{"formula": "rock-salt BaSe", "xc": "DFT-PBEsol", "calculated minimum direct band gap [eV]": 2.000, "experiment": "smallest direct gap = 3.66 eV (NaCl type, single crystal, 2 K, direct gap at X point)"}
{"formula": "orthorhombic calcium iridium silicide (Ca2IrSi)", "sg": "Amm2, no. 38", "xc": "DFT-HSE06", "calculated E_g [eV]": 0.00}
{"formula": "cubic rubidium sodium iridium oxide (Rb2NaIrO6)", "sg": "Fm-3m, no. 225", "xc": "DFT-r2SCAN", "remark": "doubtful: two programs disagree under PBEsol", "E_onset (α = 10 μm⁻¹) [eV]": 1.360, "reflectance at 589 nm [%]": 55.79, "k at 589 nm": 3.198, "k at 193 nm": 0.359}
{"formula": "D019 SnNi3", "case": "under biaxial strain of +1.6% in the (10-10) plane", "xc": "vdW-DF-cx", "electronic DOS in a window of about ±0.2 eV centered on the Fermi energy [states/eV per atom]": 0.617}
{"formula": "rhombohedral Sr3Bi2 intermetallic", "sg": "R-3, no. 148", "xc": "r²SCAN+D4", "remark": "doubtful: it includes the strain energy of another functional's geometry", "enthalpy of formation [eV/atom]": -1.11}
{"formula": "trigonal Pt2ZrS2Te4", "sg": "P3m1, no. 156", "case": "(0001) in-plane biaxial strain of +2.25%, no out-of-plane cell relaxation", "xc": "BEEF-vdW", "electronic DOS in a window of about ±0.2 eV centered on the Fermi energy [states/eV per atom]": 0.428, "strain energy [meV/atom]": 9.274, "average in-plane normal stress (+ tensile, − compressive) [GPa]": 2.238}
{"formula": "tetragonal ScTiRh intermetallic", "sg": "P4/nmm, no. 129", "case": "keeping the ScTiCu lattice", "xc": "DFT-r2SCAN", "remark": "doubtful: two programs disagree under PBEsol", "ω_p ∥ c [eV]": 2.898, "(ρλ)_c [10⁻¹⁶ Ω m²]": 14.27}
{"formula": "hexagonal diamond Si", "sg": "P6_3/mmc, no. 194", "case": "under biaxial strain of +1% in the (11-20) plane", "xc": "SCAN", "strain energy [meV/atom]": 2.850, "average in-plane normal stress (+ tensile, − compressive) [GPa]": 2.276}
{"formula": "tetragonal Ga4NP2Sb", "sg": "P-4m2, no. 115", "xc": "DFT-HSE06", "V/N [Å³/atom]": 19.5}
{"formula": "monoclinic zinc tungsten oxide (ZnWO4)", "sg": "P2/c, no. 13", "case": "uniaxially strained by +2% along [010], zero transverse strain", "xc": "DFT-HSE06", "calculated E_g [eV]": 4.50}
{"formula": "orthorhombic barium scandium oxide (Ba2ScO3)", "sg": "Immm, no. 71", "case": "uniaxial [001] strain of +0.75%", "xc": "DFT-PBEsol", "lowest optical phonon frequency at Γ (imaginary shown as negative) [cm-1]": 83.21}
{"formula": "trigonal PtKO6I", "sg": "P312, no. 149", "case": "under biaxial strain of +1.5% in the (11-20) plane", "xc": "MACE-MPA-0+D3(BJ) (machine-learned potential)", "V/N [Å³/atom]": 16.0}
{"formula": "cubic KNaBaSn intermetallic", "sg": "F-43m, no. 216", "xc": "AM05", "calculated E_g [eV]": 0.56}
{"formula": "tetragonal cesium zinc thallium chloride (CsZnTlCl4)", "sg": "I4mm, no. 107", "xc": "WC", "m_h* (harmonic average over directions) [m0]": 1.825}
{"formula": "tetragonal Al4NPAs2", "sg": "P-42m, no. 111", "case": "under biaxial strain of -2% in the (001) plane", "xc": "GFN1-xTB (tight binding)", "remark": "without LO-TO splitting", "ω_max(Γ) [cm-1]": 418}
{"formula": "CuHg2AlSe4", "sg": "I-4", "xc": "DFT-HSE06", "calculated minimum direct band gap [eV]": 0.837, "m_h* (harmonic average over directions) [m0]": 0.216}
{"formula": "cubic RhAgCu4 intermetallic", "sg": "F-43m, no. 216", "xc": "PET-MAD-S 1.6 (machine-learned potential)", "enthalpy of formation [eV/atom]": 0.09}
{"formula": "BaSr2Mn2O8", "sg": "R3m", "xc": "DFT-PBEsol", "V/N [Å³/atom]": 14.1}
{"formula": "La2TiNbGe2", "sg": "P-4m2", "case": "+2% biaxial strain in the (001) plane, other dimensions held", "xc": "HISS", "remark": "without LO-TO splitting", "ω_max(Γ) [cm-1]": 250}
{"formula": "tetragonal ordered Sc0.25In0.25Al0.5N", "sg": "P-4m2, no. 115", "case": "under an applied pressure of 7.5 GPa", "xc": "SevenNet-0 (machine-learned potential)", "lowest optical phonon frequency at Γ (imaginary shown as negative) [cm-1]": 118.0}
{"formula": "trigonal hafnium titanium tin carbide (HfTi2SnC4)", "sg": "P3m1, no. 156", "xc": "DFT-r2SCAN", "remark": "doubtful", "electron band mass [m0]": 0.54}
{"formula": "rhombohedral ZrHfCO", "sg": "R3m, no. 160", "xc": "vdW-DF-cx", "enthalpy of formation [eV/atom]": -1.92}
{"formula": "trigonal Hg3Cd3Se5Te", "sg": "P3m1, no. 156", "case": "(10-10) in-plane biaxial strain of -1.5%, no out-of-plane cell relaxation", "xc": "DFT (LDA)", "calculated E_g [eV]": 0.00}
{"formula": "orthorhombic lutetium tantalum oxide (Lu3TaO7)", "sg": "C222_1, no. 20", "case": "keeping the La3TaO7 lattice", "xc": "DFT-PBEsol", "remark": "without LO-TO splitting", "ω_max(Γ) [cm-1]": 773}
{"formula": "rhombohedral cesium iridium sulfide (CsIrS2)", "sg": "R-3m, no. 166", "xc": "TPSS", "remark": "doubtful", "electronic DOS in a window of about ±0.2 eV centered on the Fermi energy [states/eV per atom]": 0.526}
{"formula": "Ru2CoAl4", "sg": "R-3m", "xc": "DFT-r2SCAN", "lattice constant a [angstrom]": 4.144, "c-axis lattice parameter [angstrom]": 19.93, "ρ_calc [g/cm^3]": 6.201, "mean nearest-neighbor separation [angstrom]": 2.503, "min. Co–1NN distance [angstrom]": 2.511, "longest Co–neighbour distance in the first coordination sphere [angstrom]": 2.547}
{"formula": "tetragonal silver zinc lead sulfide (Ag2ZnPbS4)", "sg": "I-4, no. 82", "xc": "DFT (LDA)", "remark": "doubtful: differences from other cells or methods may come from unequal k-meshes, smearings or other settings", "lowest optical phonon frequency at Γ (imaginary shown as negative) [cm-1]": 33.94}
{"formula": "tetragonal Cd2Rb2H4ClF", "sg": "I4/mmm, no. 139", "xc": "SG4", "V/N [Å³/atom]": 17.6}
{"formula": "orthorhombic ordered Sn0.5Si2Ge1.5C", "sg": "Imm2, no. 44", "xc": "DFT-r2SCAN", "enthalpy of formation [eV/atom]": 0.28}
{"formula": "tetragonal AuAg2SbTe4", "sg": "I-42m, no. 121", "xc": "DFT-PBEsol", "compression modulus [GPa]": 51}
{"formula": "rhombohedral BaMgPdCd intermetallic", "sg": "R3m, no. 160", "xc": "HSEsol", "calculated E_g [eV]": 0.00}
{"formula": "theta-TaN", "case": "(10-10) in-plane biaxial strain of +1.5%, no out-of-plane cell relaxation", "xc": "r²SCAN+SOC", "calculated E_g [eV]": 0.00, "experiment": "unstrained TaN (ε, hexagonal B35): band gap = 0 eV (a metal, no gap)"}